1. perovskite SrZrO3 with 1 Sr substituting for Zr and 1 O vacancy per 8 formula units, lowest arrangement found, stress-free, space group P1, pseudocubic axes a ≤ b ≤ c: DFT-PBEsol (remark: the same calculation in r2SCAN+rVV10 missed its lab check; the cell is polar, so this may be a frozen ferroelectric's response) soft-mode frequency along the a axis 228 cm^-1, frequency of the soft mode polarized along b 191 cm^-1, soft phonon frequency for polarization along c 199 cm^-1, soft-mode fraction of the ionic dielectric constant along a 0.07, proportion of the ionic dielectric response along b arising from the soft phonon 0.14, fractional soft-mode contribution to ε_ion along c 0.13
2. perovskite CaTiO3 with 2 Na substituting for Ca and 1 O vacancy per 8 formula units, lowest arrangement found, stress-free, space group P1, pseudocubic axes a ≤ b ≤ c: DFT (LDA) (remark: the same calculation in r2SCAN+rVV10 missed its lab check; the perovskite cell's tilts and polarity may come from its cation order; the cell is polar, so this may be a frozen ferroelectric's response) soft-mode frequency along the a axis 210 cm^-1, frequency of the soft mode polarized along b 82 cm^-1, soft phonon frequency for polarization along c 82 cm^-1, soft-mode fraction of the ionic dielectric constant along a 0.29, proportion of the ionic dielectric response along b arising from the soft phonon 0.14, fractional soft-mode contribution to ε_ion along c 0.22
3. (100)-oriented anatase TiO2/GeO2 superlattice, 3 and 1 cation planes in turn, stress-free, space group Pmma, the ideal anatase cell's axes: r2SCAN+rVV10 (remark: this method missed its lab check) soft-mode frequency along the a axis 267 cm^-1, frequency of the soft mode polarized along b 267 cm^-1, soft phonon frequency for polarization along c 357 cm^-1, soft-mode fraction of the ionic dielectric constant along a 0.56, proportion of the ionic dielectric response along b arising from the soft phonon 0.50, fractional soft-mode contribution to ε_ion along c 0.57
4. anatase-type TiO2 with S occupying 1 of the O sites in 16 formula units, stress-free, space group P1, the ideal anatase cell's axes a ≤ b: DFT-PBEsol (remark: the same calculation in r2SCAN+rVV10 missed its lab check; functionals give different space groups; the cell is polar, so this may be a frozen ferroelectric's response) soft-mode frequency along the a axis 236 cm^-1, frequency of the soft mode polarized along b 75 cm^-1, soft phonon frequency for polarization along c 321 cm^-1, soft-mode fraction of the ionic dielectric constant along a 0.15, proportion of the ionic dielectric response along b arising from the soft phonon 0.16, fractional soft-mode contribution to ε_ion along c 0.23
5. 16-formula-unit anatase TiO2 cell containing 1 Pb_Ti and 2 F_O, lowest arrangement found, stress-free, space group P-4m2, the ideal anatase cell's axes a ≤ b: DFT (LDA) (remark: the same calculation in r2SCAN+rVV10 missed its lab check) soft-mode frequency along the a axis 239 cm^-1, frequency of the soft mode polarized along b 239 cm^-1, soft phonon frequency for polarization along c 264 cm^-1, soft-mode fraction of the ionic dielectric constant along a 0.16, proportion of the ionic dielectric response along b arising from the soft phonon 0.16, fractional soft-mode contribution to ε_ion along c 0.14
6. Hf-doped Sr4Ti3O10 (Ruddlesden-Popper phase, 2 Ti replaced per 2 formula units), lowest arrangement found, stress-free, space group P21/c, the ideal Ruddlesden-Popper cell's axes a ≤ b: r2SCAN+rVV10 (remark: this method missed its lab check; the Ruddlesden-Popper cell can't hold tilts that may lower it; its symmetry isn't settled) soft-mode frequency along the a axis 44 cm^-1, frequency of the soft mode polarized along b 44 cm^-1, soft phonon frequency for polarization along c 223 cm^-1, soft-mode fraction of the ionic dielectric constant along a 0.47, proportion of the ionic dielectric response along b arising from the soft phonon 0.47, fractional soft-mode contribution to ε_ion along c 0.35
7. B1-MgO/B1-ZnO (001) superlattice, 1 and 1 cation planes in turn, stress-free, space group P4/mmm, pseudocubic axes a ≤ b: DFT (LDA) (remark: the same calculation in r2SCAN+rVV10 missed its lab check) soft-mode frequency along the a axis 189 cm^-1, frequency of the soft mode polarized along b 189 cm^-1, soft phonon frequency for polarization along c 259 cm^-1, soft-mode fraction of the ionic dielectric constant along a 0.19, proportion of the ionic dielectric response along b arising from the soft phonon 0.19, fractional soft-mode contribution to ε_ion along c 0.52
8. BaZrO3 perovskite (1 In replacing Zr, 1 H interstitial, 8-f.u. cell), lowest arrangement found, stress-free, space group Pm, pseudocubic axes a ≤ b ≤ c: DFT-PBEsol (remark: the same calculation in r2SCAN+rVV10 missed its lab check) soft-mode frequency along the a axis 109 cm^-1, frequency of the soft mode polarized along b 102 cm^-1, soft phonon frequency for polarization along c 127 cm^-1, soft-mode fraction of the ionic dielectric constant along a 0.32, proportion of the ionic dielectric response along b arising from the soft phonon 0.27, fractional soft-mode contribution to ε_ion along c 0.15
9. In/Nb-substituted BaTiO3 in the perovskite structure (1 Ti-site In and 1 Ti-site Nb per 8 f.u.), lowest arrangement found, stress-free, space group Cm, pseudocubic axes a ≤ b ≤ c: r2SCAN+rVV10 (remark: this method missed its lab check; the cell is polar, so this may be a frozen ferroelectric's response) soft-mode frequency along the a axis 116 cm^-1, frequency of the soft mode polarized along b 116 cm^-1, soft phonon frequency for polarization along c 170 cm^-1, soft-mode fraction of the ionic dielectric constant along a 0.12, proportion of the ionic dielectric response along b arising from the soft phonon 0.12, fractional soft-mode contribution to ε_ion along c 0.24
10. PbTiO3 crystallized in a perovskite lattice, (110) film at -2% biaxial strain, space group Pm, pseudocubic axes a ≤ b: DFT-PBEsol (remark: the same calculation in r2SCAN+rVV10 missed its lab check; the cell is polar, so this may be a frozen ferroelectric's response; r2SCAN+rVV10 missed a lab check of how strain shifts anatase's soft mode) soft-mode frequency along the a axis 79 cm^-1, frequency of the soft mode polarized along b 79 cm^-1, soft phonon frequency for polarization along c 68 cm^-1, soft-mode fraction of the ionic dielectric constant along a 0.74, proportion of the ionic dielectric response along b arising from the soft phonon 0.22, fractional soft-mode contribution to ε_ion along c 0.83
11. perovskite SrTiO3 with 1 Ba for Sr and 1 Zr for Ti in 8 formula units, one quasi-random cell, stress-free, space group R3, pseudocubic axes a ≤ b ≤ c: DFT (LDA) (remark: the same calculation in r2SCAN+rVV10 missed its lab check; the cell is polar, so this may be a frozen ferroelectric's response; omits the quantum motion that keeps real SrTiO3 non-polar) soft-mode frequency along the a axis 85 cm^-1, frequency of the soft mode polarized along b 85 cm^-1, soft phonon frequency for polarization along c 85 cm^-1, soft-mode fraction of the ionic dielectric constant along a 0.12, proportion of the ionic dielectric response along b arising from the soft phonon 0.12, fractional soft-mode contribution to ε_ion along c 0.12
12. perovskite SrTiO3/CaTiO3 (001) superlattice, 3 and 1 cation planes in turn, stress-free, space group Pmc21, pseudocubic axes a ≤ b: r2SCAN+rVV10 (remark: this method missed its lab check; the cell is polar, so this may be a frozen ferroelectric's response; omits the quantum motion that keeps real SrTiO3 non-polar) soft-mode frequency along the a axis 63 cm^-1, frequency of the soft mode polarized along b 63 cm^-1, soft phonon frequency for polarization along c 59 cm^-1, soft-mode fraction of the ionic dielectric constant along a 0.12, proportion of the ionic dielectric response along b arising from the soft phonon 0.12, fractional soft-mode contribution to ε_ion along c 0.27
13. rutile TiO2–SnO2 with (100) superlattice ordering, 7 and 1 cation planes in turn, stress-free, space group P2/m, the ideal rutile cell's axes: r2SCAN+rVV10 (remark: this method missed its lab check; the rutile cell can't hold a distortion that may lower it; functionals disagree on whether it's polar; undoped rutile TiO2 comes out much too soft) soft-mode frequency along the a axis 172 cm^-1, frequency of the soft mode polarized along b 129 cm^-1, soft phonon frequency for polarization along c 45 cm^-1, soft-mode fraction of the ionic dielectric constant along a 0.13, proportion of the ionic dielectric response along b arising from the soft phonon 0.56, fractional soft-mode contribution to ε_ion along c 0.42